DFT results

vdW-DF-cx predicts that PdGeO2 (#166) (-1.2% biaxial strain parallel to (0001)) has a N(E) within ~0.2 eV of EF of 0.648 states/eV per atom and an average band velocity magnitude at EF of 2.319 10⁵ m/s.